Q: What does rSCAN give for TaMo2 (space group I4/mmm) (remark: doubtful: it includes the strain energy of another functional's geometry)?
A: The formation energy from the elements is -0.18 eV/atom.

Task: estimate the rev-vdW-DF2 result for CrMnCl3Br3 (space group R3).
Answer: formation energy from the elements -1.06 eV/atom

Q: What does DFT-PBE give for AgAsO3 (space group R3m) (remark: doubtful: it relaxed to a cell whose proportions differ from the given one's by over 8%)?
A: The formation energy from the elements is -0.40 eV/atom.

Task: estimate the DFT (LDA) result for Li2F (space group P-3m1) (remark: doubtful: it includes the strain energy of another functional's geometry).
Answer: formation energy from the elements -2.00 eV/atom

In experiments on SiC (F-43m), the formation enthalpy is -65.3 kJ/mol, or -0.338 eV/atom (cubic, beta, 298.15 K).
Q: What does DFT (LDA) give for 3C-SiC (remark: doubtful: it includes the strain energy of another functional's geometry)?
A: The formation energy from the elements is -0.28 eV/atom.

Task: estimate the DFT (LDA) result for ordered Hf0.25Zr0.75S2 (space group Pm) (remark: doubtful: it includes the strain energy of another functional's geometry).
Answer: formation energy from the elements -1.72 eV/atom

As measured, ZnAl2O4 (Fd-3m) has a formation enthalpy of -493.6 kcal/mol, or -3.058 eV/atom (gahnite, 298 K).
Q: What does SevenNet-l3i5 (machine-learned potential) give for gahnite (ZnAl2O4)?
A: The formation energy from the elements is -2.63 eV/atom.

Q: What does PET-OMAD-S (machine-learned potential) give for WMo2C3 (space group P-6m2)?
A: The formation energy from the elements is -0.23 eV/atom.

Q: What does DFT-PBE give for Pb2ZrHfO6 (space group P4mm)?
A: The formation energy from the elements is -2.57 eV/atom.

Q: What does TPSS give for CdSnTe2 (space group P4mm) (remark: doubtful: it includes the strain energy of another functional's geometry)?
A: The formation energy from the elements is -0.08 eV/atom.

Q: What does DFT-PBEsol give for CuAsF4 (space group Cmmm)?
A: The formation energy from the elements is -1.50 eV/atom.

In the lab, InSe (phase not stated) shows a formation enthalpy of -28 kcal/mol (298 K).
Q: What does DFT-r2SCAN give for rock-salt InSe (space group Fm-3m)?
A: The formation energy from the elements is -0.54 eV/atom.

Task: estimate the DFT (LDA) result for ZrPCl (space group P-4m2).
Answer: formation energy from the elements -1.01 eV/atom

Q: What does DFT-r2SCAN give for Ga2NSb (space group P3m1)?
A: The formation energy from the elements is -0.10 eV/atom.

Task: estimate the rev-vdW-DF2 result for TaPtS4 (space group P2/m).
Answer: formation energy from the elements -0.80 eV/atom

Task: estimate the DFT-PBEsol result for YHfZr3AlN2 (space group P3m1).
Answer: formation energy from the elements -1.06 eV/atom

Task: estimate the SevenNet-l3i5 (machine-learned potential) result for Ti2Rh5Cu2Al5 (space group P4mm).
Answer: formation energy from the elements -0.80 eV/atom

Q: What does DFT (LDA) give for W2PtS4Se2 (space group Cm) (remark: doubtful: it includes the strain energy of another functional's geometry)?
A: The formation energy from the elements is -0.55 eV/atom.

Q: What does PET-OMat-S (machine-learned potential) give for Hg2STe (space group P3m1)?
A: The formation energy from the elements is -0.11 eV/atom.

Q: What does LAK give for YLuSi2O7 (space group C2) (remark: doubtful: it includes the strain energy of another functional's geometry)?
A: The formation energy from the elements is -3.59 eV/atom.

Q: What does SCAN give for Ta2CSi (space group R-3m) (remark: doubtful: it includes the strain energy of another functional's geometry)?
A: The formation energy from the elements is -0.33 eV/atom.

Task: estimate the PBE+D3(BJ) result for MoReSe4 (space group P-6m2).
Answer: formation energy from the elements -0.38 eV/atom

Task: estimate the DFT (LDA) result for GaAlO3 (space group R32) (R32 order with 12% unlike pairs) (remark: doubtful: it includes the strain energy of another functional's geometry).
Answer: formation energy from the elements -2.85 eV/atom

Task: estimate the DFT-PBE result for ordered Hf0.5Zr0.5WS4 (space group C2/m).
Answer: formation energy from the elements -0.96 eV/atom

Q: What does DFT-r2SCAN give for ordered Sn0.25Ge0.25Si0.5Te2 (space group P3)?
A: The formation energy from the elements is 0.21 eV/atom.

Q: What does SevenNet-0 (machine-learned potential) give for Sn4C3Ge (space group P3m1) (remark: doubtful: it includes the strain energy of another functional's geometry)?
A: The formation energy from the elements is 0.74 eV/atom.

Q: What does PBE+D3(BJ) give for 1T-HfSe2 (space group P-3m1)?
A: The formation energy from the elements is -1.34 eV/atom.

Task: estimate the DFT-r2SCAN result for TaNbVN3 (space group Amm2).
Answer: formation energy from the elements -1.32 eV/atom

Task: estimate the DFT-PBE result for HoMn4Ni8 (space group Fmm2).
Answer: formation energy from the elements -0.13 eV/atom

Task: estimate the DFT (LDA) result for Li2TaVO6 (space group R3).
Answer: formation energy from the elements -2.84 eV/atom

Experimentally, ZnSiO3 (phase not stated) has a formation enthalpy of -1260 kJ/mol (298 K).
Task: estimate the DFT-r2SCAN result for ilmenite-type ZnSiO3.
Answer: formation energy from the elements -2.37 eV/atom

Task: estimate the PW91 result for MoAg (space group Pm-3m) (remark: doubtful: it includes the strain energy of another functional's geometry).
Answer: formation energy from the elements 0.97 eV/atom